First-principles data

| Formula | Symmetry | Case | Method | Remark | Result |
|---|---|---|---|---|---|
| BaNa2SiS3Se | P1 | - | HSE | - | computed E_g^dir 3.755 eV; median optical transition energy 7.563 eV |
| BaGe₂O₅ | C2/m | - | GGA-PBEsol | - | volume per atom 12.3 Å³/atom |
| CoPtPd2Si4 | Pm | - | vdW-DF-cx | - | electronic density of states near the Fermi level (within about 0.2 eV) 0.276 states/eV per atom |
| Pt4Cu3 | I4/mmm | - | EAM (force field) | - | volume per atom 13.3 Å³/atom |
| CaMgPb₂P₄ | I-42m | - | r²SCAN | - | crystallographic density D_x 4.374 g cm⁻³; average nearest-neighbour interatomic distance 2.604 Å |
| NiAgB₂F₈ | P-3m1 | - | vdW-DF-C09 | doubtful: the average over energy may be far from the value at the Fermi level itself, and can even change the other way | electronic density of states near the Fermi level (within about 0.4 eV) 0.288 states/eV per atom |
| Ag₃In₂Sn₂ | I4mm | +2% (001) biaxial strain, out-of-plane dimension fixed | DFT-LDA | - | computed band gap 0.00 eV |
| TiMo₆ | Fmmm | - | GGA-PBEsol | - | volume per atom 15.3 Å³/atom |
| Mg₂Cd₂S₃Se | C2 | - | HSE | - | relative energy vs. Amm2 ordering 0.226 meV per atom |
| V2FeCo | P4/mmm | on the lattice of Ti2FeCo | SCAN | - | net spin moment 0.63 μ_B/atom |
| AlAu₅P | P4/mmm | - | r²SCAN | - | volume per atom 17.6 Å³/atom |
| V5B6 | Cmmm | +2.4% biaxial strain in the (001) plane | r²SCAN | - | volume per atom 9.0 Å³/atom |
| La2Ru3CoZn4 | P-4m2 | - | r²SCAN | - | electronic density of states near the Fermi level (within about 0.2 eV) 0.865 states/eV per atom; maximum site-projected spin moment 1.697 Bohr magnetons |
| Ti₂Cu₃Ga | Cmmm | - | GGA-PBEsol | - | volume per atom 13.6 Å³/atom |
| Au₇Pd₂In₂ | Immm | - | r²SCAN | - | volume per atom 18.4 Å³/atom |
| CO2 | P42/mnm | - | rev-vdW-DF2 | doubtful | directional harmonic mean hole mass ⟨1/m_h*⟩⁻¹ 3.348 m0 |
| C5H10N10S2 | P-1 | - | HISS | doubtful | directional harmonic mean hole mass ⟨1/m_h*⟩⁻¹ 8.018 m0 |
| Hf₅RhIr₄ | P4/mmm | using the Hf₅RhCo₄ cell parameters | PBEsol+DMFT | - | long-time d-shell moment in the paramagnet (maximum over sites) 0.091 Bohr magnetons; max. d-shell μ_inst 1.206 Bohr magnetons; quasiparticle mass enhancement 1.012 |
| Pb₃CdBi | P2₁/m | - | GGA-PBEsol | - | volume per atom 28.9 Å³/atom |
| CsZnH3 | Pm-3m | - | r²SCAN | - | volume per atom 13.7 Å³/atom |
| W₂MoPt | R-3m | - | HSE | doubtful: it includes the strain energy of another functional's geometry | enthalpy of formation 0.27 eV per atom |
| HfTa₃C₃Si | R3m | - | r²SCAN+SOC | - | electronic density of states near the Fermi level (within about 0.2 eV) 0.461 states/eV per atom |
| VPt₇ | Fm-3m | at 4 gigapascals | PBEsol+DMFT | - | long-time d-shell moment in the paramagnet (maximum over sites) 1.278 Bohr magnetons; max. d-shell μ_inst 2.218 Bohr magnetons; quasiparticle mass enhancement 1.405 |
| CrPt₂Ni | I-4m2 | - | GGA-PBEsol | - | net spin moment 0.00 μ_B/atom |
| MgCdBe₂S₄ | P3m1 | - | GGA-PBEsol | without LO-TO splitting | ω_max(Γ) 608 cm-1 |
| La₆InGa₂ | P-62m | - | GGA-PBEsol | - | B_0 47 GPa |
| C₆H₁₈Cr₂N₁₂ | R-3 | at 4 gigapascals | rVV10 | without LO-TO splitting | ω_max(Γ) 3408 cm-1 |
| Cs₂Au₂HfSe₄ | C222 | - | PET-OMat-S (machine-learned potential) | - | G_VRH 13.35 GPa; Young's modulus (Voigt–Reuss–Hill average) 33.28 GPa; isotropic Poisson ratio (VRH) 0.246; longitudinal sound speed in the polycrystalline material 2.450 km/s; transverse sound velocity v_t of the polycrystalline aggregate 1.422 km/s; θ_D from elastic constants 147.6 K |
| Zr₅Ru₄Co | P4/mmm | - | r²SCAN | - | electronic density of states near the Fermi level (within about 0.2 eV) 0.416 states/eV per atom |
| Hf₂GaC | R3m | - | r²SCAN | - | crystallographic density D_x 11.20 g cm⁻³; average nearest-neighbour interatomic distance 2.428 Å; lattice constant a 3.266 Å; lattice parameter c 21.12 Å; mean bond length between the Hf site and its 3 nearest neighbours 2.261 Å |
| Cd₅HgO₆ | C2/m | +1.6% (001) biaxial strain | r²SCAN | - | electronic density of states near the Fermi level (within about 0.4 eV) 0.255 states/eV per atom; E_strained − E_unstrained 3.973 meV per atom; average of the two in-plane principal stresses (tension taken as positive) 3.022 GPa |
| ReNi2Pd2Cu3 | P4mm | - | GGA-PBEsol | - | volume per atom 12.3 Å³/atom |